Calculations on Ba2AgCu (Pmc21) with PBEsol yield a D(E) averaged from about 0.4 eV below to about 0.4 eV above E<sub>F</sub> of 0.692 states/eV per atom.
Calculations on Zn on the Mg site in MgYIn (P-62m, hexagonal) (Zn doping level: 16.7%) with TASK yield a D(E) averaged from about 0.4 eV below to about 0.4 eV above E<sub>F</sub> of 0.167 states/eV per atom.
Calculations on Pd<sub>3</sub>Al (I4/mcm, tetragonal) with HSE06 yield a D(E) averaged from about 0.4 eV below to about 0.4 eV above E<sub>F</sub> of 0.332 states/eV per atom.
Calculations on Sc on the Y site in SrY<sub>2</sub>Sn<sub>9</sub> (P4/mmm, tetragonal) (1-in-4 replacement) with HSE06 yield a D(E) averaged from about 0.4 eV below to about 0.4 eV above E<sub>F</sub> of 0.411 states/eV per atom.